DFT results

AgCuAsO4 (I-4) (+4.5% shear strain between [100] and [001]) was studied in r2SCAN-L, where its net spin moment equals 0.14 μ_B/atom.
Y2CrN (R-3m) (+1.5% biaxial strain in the (0001) plane) was studied in DFT-r2SCAN, where its net spin moment equals 0.76 μ_B/atom.
Within r2SCAN+rVV10, Ba2IrNiO6 (Fm-3m) is found to have a net spin moment of 0.50 μ_B/atom.
Mg3Er (Fm-3m) was studied in PBEsol+SOC, where its net spin moment equals 0.58 μ_B/atom.
Within DFT-PBEsol, Sr2Cr2OS2F2 (I4/mmm) (at 12 GPa) is found to have a net spin moment of 0.27 μ_B/atom.
PrInSe2 (Amm2) was studied in WC, where its net spin moment equals 0.52 μ_B/atom.
Within DFT-r2SCAN, IrCo2AlGa2 (I4mm) is found to have a net spin moment of 0.14 μ_B/atom.
Within DFT-HSE06, MnFe2Ni (R-3m) is found to have a net spin moment of 2.72 μ_B/atom.
Within HSEsol, Co3Pt (Pm-3m) is found to have a net spin moment of 1.56 μ_B/atom.
VIr2Ga (Fm-3m) was studied in DFT-PBEsol, where its net spin moment equals 0.48 μ_B/atom.
FeCoB (Ima2) was studied in WC, where its net spin moment equals 1.01 μ_B/atom.
β-TiBr3 (at 3 GPa) was studied in MS-PBEl (remark: doubtful: the k-mesh, or the interpolation on it, may be too coarse), where its net spin moment equals 0.04 μ_B/atom.
FePt2Ni (P4/mmm) (-0.75% uniaxial strain along [001]) was studied in OFR2, where its net spin moment equals 1.19 μ_B/atom.
Within DFT-PBEsol, Fe4Al3 (I4/mmm) is found to have a net spin moment of 1.07 μ_B/atom.
Within DFT-PBEsol, Sc3CoIn2 (P4/mmm) (-1.2% biaxial strain in the (110) plane) is found to have a net spin moment of 0.06 μ_B/atom.
NiSbO2 (C2221) (+3% uniaxial strain along [100], other dimensions held) was studied in DFT-r2SCAN, where its net spin moment equals 0.26 μ_B/atom.
Within DFT-PBEsol, Sc2MnCo2Sn (P-3m1) is found to have a net spin moment of 0.63 μ_B/atom.
Within DFT-PBEsol, In2MnSnS4 (I-42m) is found to have a net spin moment of 0.00 μ_B/atom.
Within DFT-r2SCAN, MnPd5 (Cmmm) is found to have a net spin moment of 0.94 μ_B/atom.
Within DFT-PBEsol, Ni5Sn (Cmmm) is found to have a net spin moment of 0.05 μ_B/atom.
Within PBEsol+SOC, HfCrC (P3m1) is found to have a net spin moment of 0.29 μ_B/atom.
CoPt7 (Fm-3m) was studied in DFT-PBEsol (remark: doubtful), where its net spin moment equals 0.48 μ_B/atom.
CoAg2Cu (P4/mmm) was studied in DFT-r2SCAN, where its net spin moment equals 0.49 μ_B/atom.
Within r2SCAN+D3(BJ), InGaAlVAs4 (Pm) is found to have a net spin moment of 0.25 μ_B/atom.